Simulation summary

At the r²SCAN level, CaAuAs (space group P63/mmc) shows a Ca c-axis RMS displacement at 298 K of 0.100 Å, a u_rms,⊥c(Ca, 298 K) of 0.115 Å, an Au c-axis RMS displacement at 298 K of 0.128 Å, a u_rms,⊥c(Au, 298 K) of 0.105 Å, an As c-axis RMS displacement at 298 K of 0.141 Å and a u_rms,⊥c(As, 298 K) of 0.092 Å. At the r²SCAN level, ScTiCu4In2 (space group P4/mmm, no. 123) shows a free-carrier plasma frequency of 4.1 eV, a ⟨v_F²⟩^(1/2) of 0.60 ×10⁶ m/s, a total DOS at the Fermi level (both spins) of 0.27 per eV per atom, a total e–ph coupling constant of 0.20, a transport electron-phonon coupling constant of 0.22 and a phonon energy at which the cumulative transport electron-phonon coupling reaches half its total of 14 meV. At the r²SCAN level, PbFCl-type PrOCl (space group P4/nmm) (at 300 K) shows a v_median of heat carriers along the axis of largest κ of 2.1 km/s and a median relaxation time τ of the heat carriers in the direction of maximum thermal conductivity of 4.9 ps. At the r²SCAN level, BiRuS (space group P2_1/c, no. 14) shows a frequency ω of the strongest infrared-active mode of 299 cm^-1, an IR intensity of the most intense mode of 411 km/mol, a total IR intensity of 1698 km/mol and a highest longitudinal-optic (LO) polar mode frequency of 392 cm^-1. According to r²SCAN, NASICON-type TlZr2(PO4)3 has a distance to the convex hull of 0.0 meV per atom, a cohesive energy of the solid of 6.05 eV per atom, a density ρ of 4.15 g/cc and a formation enthalpy with spin-orbit coupling of -2.829 eV per atom. At the r2SCAN with spin–orbit coupling level, Cu3AsS4 (space group I-42m) (remark: The undoped crystal's own electrons and holes change the coefficient by 10 μV/K or more up to 10²⁰ per cm³ at 300 K, up to 10²⁰ at 600 K and up to 10²¹ at 900 K, and the second set's often at heavier doping and lower temperature too. Those values hang on the overlap, and on giving electrons and holes the same relaxation time. r2SCAN can close a real gap. HSE06 gives these bands a gap of 0.72 eV) shows a σ_aa/τ at zero doping and T = 300 K of 2.2 ×10¹⁸ per Ω m s, a σ_aa/τ at zero doping and T = 600 K of 6.8 ×10¹⁸ per Ω m s, a σ_aa/τ at zero doping and T = 900 K of 13 ×10¹⁸ per Ω m s, an undoped conductivity σ along lattice vector c divided by scattering time τ at 300 K of 2.0 ×10¹⁸ per Ω m s, an undoped conductivity σ along lattice vector c divided by scattering time τ at 600 K of 5.7 ×10¹⁸ per Ω m s and an undoped conductivity σ along lattice vector c divided by scattering time τ at 900 K of 10 ×10¹⁸ per Ω m s. According to r²SCAN, PdSnS (space group P2_13, no. 198) (temperature: 300 K) has a phonon frequency at which cumulative κ_lat reaches 50% of the total of 47 cm^-1 and a phonon frequency at which cumulative κ_lat reaches 90% of the total of 88 cm^-1. At the HSE06 with spin–orbit coupling level, p-type carriers in La3(TeO6)(BO3) (space group P6_3, no. 173) (remark: The holes are so heavy that they may hop rather than move in bands, which the calculation assumes) shows a thermoelectric power at 900 K and a carrier density of 1e+18 cm⁻³ of 889 μV K⁻¹, a thermoelectric power at 900 K and a carrier density of 1e+19 cm⁻³ of 691 μV K⁻¹, a thermoelectric power at 900 K and a carrier density of 1e+20 cm⁻³ of 492 μV K⁻¹ and a thermoelectric power at 900 K and a carrier density of 1e+21 cm⁻³ of 294 μV K⁻¹. At the r2SCAN with spin–orbit coupling level, holes in Ca3Al2N4 (space group C2/c) shows a thermoelectric power at 900 K and a carrier density of 1e+18 cm⁻³ of 745 μV K⁻¹, a thermoelectric power at 900 K and a carrier density of 1e+19 cm⁻³ of 547 μV K⁻¹, a thermoelectric power at 900 K and a carrier density of 1e+20 cm⁻³ of 351 μV K⁻¹ and a thermoelectric power at 900 K and a carrier density of 1e+21 cm⁻³ of 173 μV K⁻¹. According to r²SCAN, Ag2Zn(CO3)2 (space group R-3) has a F_vib(50 K) of 88 meV per atom, a F_vib(100 K) of 85 meV per atom, a F_vib(200 K) of 72 meV per atom, a F_vib(298 K) of 52 meV per atom, a F_vib(600 K) of -43 meV per atom and a F_vib(1000 K) of -220 meV per atom. At the r²SCAN level, Ba3SiO5 (space group P-43m, no. 215) shows a distance to the convex hull of 89 meV per atom, a cohesive energy of the solid of 5.84 eV per atom and a density ρ of 5.22 g/cc. At the HSE06 level, brown phase BaNd2CuO5 shows a high-frequency relative permittivity of 4.44, a refr. index of 2.11, a birefringence magnitude of 0.024, an optical reflectivity at photon energies below E_g of 0.127 and an electronic polarizability of 16.8 Å³ per formula unit.